Simulation summary

ScLiHfSe4 (Imma) / DFT-r2SCAN / cell volume per atom 24.2 Å3/atom
Sn6AuCu3 (#166) / PET-OMat-S (machine-learned potential) / formation energy -0.05 eV atom⁻¹
Ge (#96), -0.5% (001) biaxial strain / DFT-PBEsol / harmonic average of the effective mass of holes over crystal directions 0.167 m0 / strain energy E_s 0.518 meV per atom / average in-plane stress (tensile positive) -0.792 GPa; vs lab value: unstrained Ge (Fd-3m): hole mass 0.3 m_e (density-of-states)
CoScC2 (#129) / MACE-MPA-0 (machine-learned potential) / formation energy -0.39 eV atom⁻¹
BeAs2 (#15) / optB88-vdW / calculated VBM–CBM gap 0.43 eV
CoMnGe (#189) / DFT-PBEsol / bulk elastic modulus 172 GPa
PdCoRhV (#47) / DFT-PBEsol (remark: doubtful) / lowest zone-center optical phonon frequency (negative if imaginary) 76.74 1/cm
Ga4Al3InAs6Bi2 (#8) / DFT-HSE06 / calculated minimum direct band gap 0.500 eV
AgNiTi4 (#123), -1% (110) biaxial strain / DFT-r2SCAN / ε_⊥ (normal to the (110) plane) 1.200 %
GaFe2Ti (#225) / r²SCAN-L / net magnetization 0.22 μB/atom
InLaCa2S4 (#74), Imma ordering, 62% unlike pairs / PET-OMat-S+D3(BJ) (machine-learned potential) / formation energy -1.85 eV atom⁻¹
Sn2Cu3Pd3 (#47) / WC / density of states N(E) averaged over approximately E_F ± 0.2 eV 0.408 states/eV per atom
AlGa4P2As3 (#44) / DFT-PBEsol (remark: doubtful) / static k value 14.0
CdCu4Hf (#216) / DFT-PBEsol (remark: without LO-TO splitting) / highest Γ-point phonon frequency 328 1/cm
Al2Co2AuFeTi2 (#115), +1.5% (001) biaxial strain / DFT-PBEsol / ε_⊥ (normal to the (001) plane) -1.861 %
InTlIr4U4 (#83), +1.5% (001) biaxial strain / DFT-PBEsol / net magnetization 0.28 μB/atom